Computed values

DFT-r2SCAN predicts that Al1 Cu1 Mg1 (space group Cmcm) has a net magnetization of 0.00 μ_B/atom.

r2SCANh predicts that As1 Cd2 In1 Te1 (space group R3m) has an E_f of -0.25 eV atom⁻¹.

r2SCAN with spin-orbit coupling gives wurtzite CuI (space group P6_3mc) a r2SCAN+SOC band gap of 1.48 eV. Measurements on CuI (sphalerite, F-43m) find a band gap of 3.06 eV (298 K).

r2SCAN+rVV10 gives Ba3 Mo1 N3 (space group P6_3/m) an atomic volume of 24.0 Å³/atom.

r2SCAN+U predicts that Na2MnI2Br2 (space group Cmmm) has a theoretical smallest valence-to-conduction band separation at the same k-point of 3.25 eV.

DFT-r2SCAN gives Ag3 Li2 Pd1 (space group P-3m1) a ρ of 7.81 g/cc, an E_compound − E_competing phases of 38 meV/atom, an E_coh of 2.82 eV atom⁻¹ and a D(E_F) of 0.26 per eV per atom.

DFT-r2SCAN predicts that Ba2 F6 O1 Ti1 (space group Cc) has a theoretical band gap E_g of 4.45 eV.

r2SCAN+rVV10 predicts that Cd2Os(CN)6 (space group P-31m) has a static relative permittivity of 7.1.